crystal	system	functional	remark	harmonic frequency ω [cm^-1]
bare p(2x2) Si(100) slab with buckled Si–Si dimers	band of the Si-N stretch of N bonded to two C and Si (mixed with the motion of the slab's own bonds; one mode per cell) at the reacting site after the step Hf(NEtMe)4 → Hf(NEtMe)3* + NEtMe*, supercell cross-section 1.2 nm²	PBEsol	the product may have lower forms	657